Calculated properties

| Compound | Space group | System | Theory | Substitution energy [eV] |
|---|---|---|---|---|
| tetragonal Pd$_7$ScSr$_2$P$_3$ | I$\bar{4}$m2 | K on the Sr site ($\mathrm{K_{Sr}}$), 1-in-4 replacement | r²SCAN | 2.26 |
| Y3SeS2 | P-3m1 | Hf substituting for Y (next to 6 S), 1 in 12 | LDA | 1.96 |
| InSnTe | - | Ga substituting for Sn in a sheet, 1 in 8 | MACE-MPA-0 (machine-learned potential) | 0.02 |
| monoclinic Sn$_7$Ru$_2$La$_3$ | P2/m | Pb on the Sn site ($\mathrm{Pb_{Sn}}$) (site 3 of 4), 1-in-14 replacement | HSE06 | 0.56 |